Simulation summary

formula	case	method	remark	result
surface reaction H₂(ad) → 2 H(ad) on Mo(110) with coadsorbed (CH₃)₃CN (2.9 nm⁻²)	supercell area of 1.75 nm²	harmonic transition-state theory on optB88-vdW//rev-vdW-DF2	the same calculation in rev-vdW-DF2 missed its lab check on clean surfaces' barriers; an adsorbed state may be short-lived; it may split as it lands	log10 of the forward rate constant in s⁻¹ (200 °C) 12.7; log10 of the forward rate constant in s⁻¹ (300 °C) 12.8; log10 of the forward rate constant in s⁻¹ (400 °C) 12.8
*C₂H₅ + *O → *CH₃CH + *OH on Ru(0001)	-	harmonic transition-state theory on RPBE//rev-vdW-DF2	-	log10 of the forward rate constant in s⁻¹ (200 °C, per site at unit coverages) -0.2; log10 of the forward rate constant in s⁻¹ (300 °C, per site at unit coverages) 2.1; log10 of the forward rate constant in s⁻¹ (400 °C, per site at unit coverages) 3.8; log10 of the backward rate constant in s⁻¹ (300 °C, per site at unit coverages) 3.7
CoHCl* + H* → CoCl* + H₂* step on the (110) surface of CoAl with mixed Al/Co termination	-	harmonic transition-state theory on RPBE//rev-vdW-DF2	the program warned about an electronic state; only an estimate, as no saddle converged	log10 of the forward rate constant in s⁻¹ (200 °C, per site at unit coverages) -1.0; log10 of the forward rate constant in s⁻¹ (300 °C, per site at unit coverages) 1.4; log10 of the forward rate constant in s⁻¹ (400 °C, per site at unit coverages) 3.1; log10 of the backward rate constant in s⁻¹ (300 °C, per site at unit coverages) 6.1
SiClI(ads) → SiCl(ads) + I(ads) on hexagonal MoSi₂(101̄1) (Si termination)	-	harmonic transition-state theory on r2SCAN+rVV10//rev-vdW-DF2	the same calculation in rev-vdW-DF2 missed its lab check on barriers; the surface itself rearranges; the saddle has no imaginary mode on a rigid slab; the barrier may be too low, as DFT didn't follow the whole path	log10 of the forward rate constant in s⁻¹ (200 °C) 9.7; log10 of the forward rate constant in s⁻¹ (300 °C) 10.2; log10 of the forward rate constant in s⁻¹ (400 °C) 10.6; log10 of the backward rate constant in s⁻¹ (300 °C, per site at unit coverages) 4.4
the reaction SiIN(CH3)2* → N(CH3)2* + SiI* on Si-terminated C54-TiSi2(111)	-	harmonic transition-state theory on optB88-vdW//rev-vdW-DF2	the same calculation in rev-vdW-DF2 missed its lab check on barriers	log10 of the forward rate constant in s⁻¹ (200 °C) 6.7; log10 of the forward rate constant in s⁻¹ (300 °C) 7.8; log10 of the forward rate constant in s⁻¹ (400 °C) 8.5
the reaction RhO(CH2CHCHCH2)* → RhO* + CH2CHCHCH2* on Rh(211)	-	harmonic transition-state theory on RPBE//rev-vdW-DF2	-	log10 of the forward rate constant in s⁻¹ (200 °C) 10.5; log10 of the forward rate constant in s⁻¹ (300 °C) 11.0; log10 of the forward rate constant in s⁻¹ (400 °C) 11.4; log10 of the backward rate constant in s⁻¹ (300 °C, per site at unit coverages) 5.3
reaction CoCp(CO)2* → Co(cyclo[CCHCHCHCH])(CO)2* + H* on Si-terminated CoSi2(111)	-	harmonic transition-state theory on rev-vdW-DF2	this method missed its lab check on barriers	log10 of the forward rate constant in s⁻¹ (200 °C) 5.6; log10 of the forward rate constant in s⁻¹ (300 °C) 6.8; log10 of the forward rate constant in s⁻¹ (400 °C) 7.7; log10 of the backward rate constant in s⁻¹ (300 °C, per site at unit coverages) 5.7; log10 of the reaction probability per collision from the gas (300 °C) -0.6
reaction CO2* → CO* + O* on Al/Ni-terminated NiAl(110) precovered with 8.5 CO per nm²	supercell area of 0.94 nm²	harmonic transition-state theory on r2SCAN+rVV10//rev-vdW-DF2	the same calculation in rev-vdW-DF2 missed its lab check on clean surfaces' barriers; the surface itself rearranges	log10 of the forward rate constant in s⁻¹ (200 °C) 1.8; log10 of the forward rate constant in s⁻¹ (300 °C) 3.3; log10 of the forward rate constant in s⁻¹ (400 °C) 4.4; log10 of the backward rate constant in s⁻¹ (300 °C, per site at unit coverages) 0.8; log10 of the reaction probability per collision from the gas (300 °C, if the layer doesn't block it) -9.0